First-principles data

PBEsol run on α-cristobalite SiO2(101) with 4.9 single silanols per nm², band of the Mo-O stretch of O bonded to Mo and Si (mixed with the Si-O stretch of O bonded to Mo and Si; one mode per cell) at the reacting site before the step O-MoCl4* + AlEt3 → O-MoEtCl3* + AlEt2Cl (earlier: MoCl5 binds at O-H and loses Cl as HCl), 1.6 nm² cell (remark: not checked against measurements) finished: IR band intensity per simulation cell (electric field along the surface normal) = 380 km/mol